Calculated properties

DFT-r2SCAN predicts that a neutral Cd-on-Zr antisite in CdZrF6 (Fm-3m) (32-atom cell) has a theoretical widest gap near the Fermi level of 5.307 eV and a theoretical gap between filled and empty levels of 0.097 eV.